First-principles data

crystal	symmetry	case	functional	remark	result
baddeleyite-type HfO2	-	v_O-W_Hf pair, charge +2, spin 1, on the O site with 3 Hf at a mean 2.08 Å, about C1 symmetry, nucleus: O with 1 W at 2.00 Å and 2 Hf at 2.12 to 2.14 Å, 2.0 Å from the atom with the most spin	PBEsol on HSE06 geometries	-	a_iso(¹⁷O) 0.71 MHz; ¹⁷O anisotropic hfi parameter (A∥ − a)/2 -3.52 MHz; site spin magnetisation (Voronoi-cell integration) 0.110 electrons
α-cristobalite SiO2(101) with 4.9 single silanols per nm²	-	band of the O-H stretch of hydrogen-bonded OH bonded to Si (one mode per cell) at the reacting site before the step O-HfCl3* + H2S → O-HfCl2(SH)* + HCl (earlier: HfCl4 binds at O-H and loses Cl as HCl), 1.6 nm² cell	rev-vdW-DF2	-	⟨d⟩ of the stretching bonds 0.981 Å
Mo	Im-3m	ordered alloy with Sn on 1 of 16 Mo sites, neutral Mo15Sn cell of symmetry Pm-3m	RPBE	-	average lattice constant a (per host unit cell) 3.194 Å
the reaction NH2* → NH* + H* on Rh(211) precovered with 9.4 NH per nm²	-	1.07 nm² cell	harmonic transition-state theory on rev-vdW-DF2	this method missed its lab check on clean surfaces' barriers	log10(k_f/s⁻¹) at 200 °C -3.4; log10(k_f/s⁻¹) at 300 °C -0.5; log10(k_f/s⁻¹) at 400 °C 1.5; log10 k_b (s⁻¹ per site, unit coverages) at 300 °C 5.5
O vacancy with added S near the amorphous HfO2/amorphous InGaZnO4 interface	-	0.0 Å deep in a-HfO2, measured from interface 1	HSE	one site in one model; a metastable level; the passivant doesn't stay bonded at the defect; includes a wider rearrangement of the stack; this method missed its lab check	E(+5/+4) − E_V, with E_V of amorphous InGaZnO4 1.53 eV
Si–O bond-breaking reaction of the SiO2 model cluster Si(OSiH3)3-OSiH3 with HF and H3PO4 in water	-	3 additional explicit water molecules, 1 M preassociated etchant, associative pathway	r2SCAN-D4/SMD//B3LYP-D4	this method missed its lab check; the change with temperature is unreliable	lg(k/s⁻¹) per bond from Eyring theory at 80 °C and c(preassociated etchant) = 1 mol/L 1.3; lg(k/s⁻¹) per bond from Eyring theory at 160 °C and c(preassociated etchant) = 1 mol/L 1.1
(0001)-oriented β-Si3N4 with 6.0 NH2 and 6.0 NH surface species per nm²	-	band of the skeletal bend at C bonded to three C and Hf (mixed with the skeletal bend at CH bonded to two C and Hf; the lower in wavenumber of 2 such; 4 modes per cell) at the reacting site after the step N-H* + Hf(MeCp)2Me(OMe) → N-Hf(MeCp)2(OMe)* + CH4, cell area 1.5 nm²	r2SCAN+rVV10	not checked against measurements; the product may have lower forms; less sure, as it couples to atoms that were held	IR intensity per cell with the field normal to the surface 2.6 km/mol
dissociation of adsorbed MoBr4 into MoBr3* and Br* on Si-terminated Mo3Si(110) bearing 7.4 CH3 per nm²	-	surface cell area 1.35 nm²	optB88-vdW//rev-vdW-DF2	the same calculation in rev-vdW-DF2 missed its lab check on clean surfaces' barriers; the layer has a lower arrangement that the search missed; the barrier may be far too high, as the top wasn't joined to the reactant; no saddle, as the path falls straight to the products	E_max(proposed path) − E(adsorbed reactant) 1.03 eV
non-crystalline In-Zn oxide of metal composition In:Zn = 5:1	-	O atom (bonded to 3 In and 1 Zn; to 3 In without the defect; 2.70 Å from the defect) at an O vacancy (charge +2; the missing O was bonded to 2 In and 2 Zn; nearest metals Zn at 2.3 Å, In at 2.4 Å, In at 2.4 Å, Zn at 2.7 Å and In at 3.8 Å)	r²SCAN	such values missed their lab check; a learned potential made the glass	nuclear quadrupole coupling constant C_Q of ¹⁷O -2.39 MHz; electric-field-gradient (EFG) asymmetry η 0.23
NiAl	Pm-3m	free-standing 2.33 nm diameter [100] nanowire, 104 atoms per repeat, as Al52Ni52, 300 K, current along the wire	r²SCAN	not checked against measurements	G_ball 42.2 G₀; ballistic conductance per unit cross-sectional area 0.768 ×10¹⁵ S/m²; area-normalized ballistic conductance relative to bulk 0.778; (σ/τ)/(σ/τ)_bulk at equal constant τ 0.457
surface reaction CH3CHCHN(CH3)CH3(a) → N(CH3)2(a) + CH3CHCH(a) on NiSi(010) terminated by both Ni and Si atoms (cell with b < a < c)	-	-	rev-vdW-DF2	-	transition-state C–N bond length for the bond being broken 2.26 Å; magnitude of the TS imaginary frequency with the slab atoms held fixed 256 cm⁻¹; net Bader charge on the adsorbate in the activated complex -1.52 e; zero-point energy correction to the forward activation energy -0.16 eV
gaseous Cr(CO)5(NCMe)	-	name: (acetonitrile)pentacarbonylchromium	PBE0-D3(BJ)//ωB97X-D3(BJ)	not checked against measurements; the ion may have a lower form	EA (adiabatic, anion made up of loosely associated fragments) 1.27 eV
4H-SiC	-	S_C-C_Si pair, 4H polytype, charge +1, spin 1/2, on the hexagonal site of C and the quasi-cubic site of Si, about Cs symmetry, nucleus: S with 3 Si at 2.13 to 2.15 Å, part of the defect, 2.45 Å from the atom with the most spin	DD-PBE0 on HSE06 geometries	the isotropic part lacks core polarization	isotropic hyperfine parameter a for ³³S 44.9 MHz; dipolar part T of the ³³S hyperfine tensor (A∥ = A_iso + 2T) 1.77 MHz
Si0.5Ge0.5(100)(2×1) with two F per dimer (one on each atom)	-	etch step (*Ge)(*Si)(*SiF)GeF + HF(g) → (*Ge)(*Si)GeF2 + *SiHF (HF breaking the Ge-Si dimer bond), at the reacting Ge, whose initial neighbours F, Si, Si and Ge sit at 1.75, 2.40, 2.47 and 2.44 Å, with cleavage of the 2.47 Å bond, lateral cell area 1.22 nm²	r2SCAN+rVV10	one random arrangement of the alloy	r(Ge–F) (newly formed bond, product) 1.74 Å; r(Si–H) (newly formed bond, product) 1.48 Å
monoclinic ZrO2	-	Si_Zr-Cl_O pair, charge 0, spin 1/2, on the O site with 3 Zr at a mean 2.09 Å, about C1 symmetry, nucleus: Zr with 7 O at 2.07 to 2.27 Å, 3.18 Å from the atom with the most spin	DD-PBE0 on HSE06 geometries	hardly checked against measurements for such a metal; this charge is never the stable one; much of the isotropic part may be the PAW potential's error; the isotropic part is numerically unsure by about 3 MHz; the orbital term is left out, and may be large; the isotropic part lacks core polarization	isotropic ⁹¹Zr HFCC 33.9 MHz
a bilayer of WSSe (Se-W-S from the bottom) on WSSe (S-W-Se from the bottom) in AbA BcB stacking	-	at +2% biaxial strain, sites lettered from the bottom, anions in capitals	r2SCAN+rVV10	not checked against measurements	vertical distance between the nearest atomic planes of adjacent layers 3.300 Å; dipole potential step (upper vacuum relative to lower vacuum) -42.6 mV; interlayer shear mode (SM) frequency for rigid layers 14.6 cm⁻¹; interlayer breathing mode frequency in the rigid-layer approximation 26.2 cm⁻¹; energy separation of the two uppermost valence bands at the K point 51 meV; interlayer electrostatic potential difference (top minus bottom, averaged over each layer's atoms) -41.6 mV
a-InGaZnO (In:Ga:Zn = 2:3:1)	-	O atom (bonded to 1 In, 1 Ga and 1 Zn; 3.14 Å from the defect) at interstitial H (charge -1; as H on metal; nearest metals Ga at 1.5 Å, Ga at 2.4 Å, Ga at 2.8 Å, Ga at 3.1 Å and Ga at 3.3 Å)	HSE06 on r2SCAN geometries	such values missed their lab check; a learned potential made the glass; usually not the lowest form at this charge; includes a lasting rearrangement of the glass; the sign means little, as η is near 1	nuclear quadrupole coupling constant C_Q of ¹⁷O 3.49 MHz
hydrogen loss from adsorbed Ti(CH3)Cl3 (Ti(CH3)Cl3* → Ti(CH2)Cl3* + H*) on the Si/Ti-terminated C54-TiSi2(131) slab with bulk axes a < b < c	-	-	optB88-vdW//rev-vdW-DF2	this method puts whole depositions too far uphill	Δ_rE for separately adsorbed species -0.21 eV
GaN	P63mc	struck N lattice atom, wurtzite, coordinated by 4 Ga, 192-atom supercell at 0 K, recoil away from a neighbor about 3° off their bond axis, 68° from the direction to a bonded neighbor, 107° from the c axis, impact parameter 1.4 Å with the N atom 4.3 Å ahead	r2SCAN molecular dynamics	-	maximum kinetic energy of any atom other than the PKA at a recoil energy of 11.9 eV 0.9 eV; maximum kinetic energy of any atom other than the PKA at a recoil energy of 14.3 eV 1.5 eV; maximum kinetic energy of any atom other than the PKA at a recoil energy of 15.7 eV 3.6 eV; maximum kinetic energy of any atom other than the PKA at a recoil energy of 17.2 eV 1.2 eV
cleavage of the Zr–O bond of the zirconium silicate cluster model ZrF3-OSi(OH)3 by OH⁻ in water	-	3 extra explicit H2O, [etchant] = 1 M, hydrolysis pathway	ωB97M-V/SMD//B3LYP-D4	this method missed its lab check; the metal has fewer neighbors than in many solids, so may react far more easily than its film; the metal may hold too few waters; ωB97M-V's barriers on metals are below measured ones; forms with a further bridge, which can be much lower, were left out	electronic part (gas phase) of the Gibbs activation barrier at 25 °C 16.6 kJ mol⁻¹; continuum solvation contribution to the Gibbs energy of activation at 25 °C 38.2 kJ mol⁻¹; ΔZPE term of the free-energy barrier ΔG‡ at 25 °C -6.6 kJ mol⁻¹; thermal enthalpy term in the activation free energy at 25 °C 0.5 kJ mol⁻¹; ΔG‡ − ΔH‡ at 25 °C (entropic term, −TΔS‡) -2.3 kJ mol⁻¹
the reaction Al(C2H5)I* → AlI* + C2H5* on Al/Cu-terminated θ-CuAl2(101)	-	-	RPBE//rev-vdW-DF2	-	intrinsic activation energy of the surface step, from the adsorbed reactant 0.90 eV
the gas-phase ligand exchange Cu(dmap)2 + Al(CH3)3 → Cu(dmap)(CH3) + Al(dmap)(CH3)2	-	dmap: 1-dimethylamino-2-propoxide	ωB97M-V//ωB97X-D3(BJ)	-	ratio of the Eckart tunneling-corrected to the uncorrected rate constant for the highest TS at 100 °C 1; ratio of the Eckart tunneling-corrected to the uncorrected rate constant for the highest TS at 200 °C 1; ratio of the Eckart tunneling-corrected to the uncorrected rate constant for the highest TS at 300 °C 1; ratio of the Eckart tunneling-corrected to the uncorrected rate constant for the highest TS at 400 °C 1
zinc-blende ZnS	F-43m	v_S center, N↑ − N↓ equivalent to 0 μB at q = +2 and 1 μB at q = +1	r²SCAN	one charge is never the lowest (negative U); this method missed its lab check	(+2/+1) CTL above the VBM 1.59 eV; (+2/+1) CTL below the CBM 1.12 eV
clean amorphous Al2O3	-	surface Al atom (bonded to 3 O, and to C of the adsorbate; 0.2 Å below the adsorbate-free surface's top heavy atom) beside reacted GaMe3 (split into C2H6Ga (on O) and CH3 (on Al)), surface coverage 0.90 nm⁻²	r2SCAN on r2SCAN+rVV10 geometries	one small patch, and a learned potential made the glass; other products may be lower	ground-state Bader charge of Al 2.42 e; Bader atomic charge q(Al) in the core-hole final state, hole charge counted 2.75 e
Co at the Σ3 (111)[1-10] symmetric tilt grain boundary (coherent twin) in fcc Ir	-	substituting for Ir, 5.21 solute atoms per nm²	r2SCAN + Landauer transport	this method missed its lab check on pure metals' clean boundaries; what a magnetic solute adds depends strongly on the functional; may not be converged	change in specific resistance relative to the clean grain boundary 0.248 fΩ m²; area-normalized resistance 0.346 fΩ m²; mean electron reflection probability 39.6 %; Landauer conductance divided by cross-sectional area 1.144 ×10¹⁵ S/m²
wurtzite AlN	-	v_N-B_Al pair, charge 0, Cs symmetry, atom: the defect's B, with 3 N as neighbours	r²SCAN	-	largest eigenvalue of the on-site force-constant matrix (all other atoms held fixed) 15.9 eV/Å²; on-site IFC (intermediate axis, other atoms fixed) 13.8 eV/Å²; minimum principal value of the onsite force-constant tensor Φ_ii (all other atoms clamped) 11.3 eV/Å²
RuO(EtCp) adsorbed on Ru(10-15) precovered with 11.8 O per nm²	-	1.35 nm² cell	rev-vdW-DF2	the layer rearranges into a higher form than its reference, and a lower one may exist; the search may have missed a lower arrangement of the layer	shortest ruthenium-ruthenium bond from adsorbate to surface 2.82 Å; shortest O–Ru bond length between adsorbate and surface 1.97 Å; maximum C-C bond length within the adsorbate 1.54 Å; maximum Ru-C bond length within the adsorbate 2.32 Å; Ru–O bond length in the adsorbate 1.94 Å
B-Nb2O5	C2/c	Rh_Nb center	r²SCAN	-	d_NN(Rh–O) at q = -2 1.96 Å; displacement of Rh from the lattice site in charge state -2 0.23 Å
(001)-oriented ferroelectric KNbO3 film (P4mm) sandwiched between short-circuited rhodium-terminated RhAl(001) electrodes	-	16 cation planes thick, ending in NbO2 below and KO above, CsCl-type RhAl strained to fit the film, abrupt single-domain model, polarized toward the top interface, reached by spontaneous reversal from the opposite polarity, at the interface that the polarization points away from	r2SCAN+rVV10	not checked against measurements; the electrode is strained by up to 5.6%	vertical distance between the outermost film cations and the electrode's surface plane 2.18 Å; first-layer buckling of the electrode 0.00 Å; Bader charge per unit area of the electrode half nearer the interface 0.53 e/nm²; average net Bader charge of the outermost O in the film -1.17 e; max. height of film O above the film's terminating cation layer 0.07 Å
the aqueous conversion of [Ba(C2H6O7P2)(H2O)7] (tricapped trigonal prismatic, singlet, ligand bound by 2 phosphoryl O, protonated at alcohol O and phosphoryl O ×2) to [Ba(C2H6O7P2)(H2O)5] (dodecahedral, singlet, ligand bound by 1 alcohol OH and 2 phosphoryl O, protonated at coordinated alcohol O and phosphoryl O ×2)	-	balanced by liquid water; ligand, in any protonation state: 1-hydroxyethane-1,1-diphosphonate	ωB97M-V/SMD//B3LYP-D4 with no outer waters	not checked against measurements	standard Gibbs free energy change at 25 °C -15.7 kJ mol⁻¹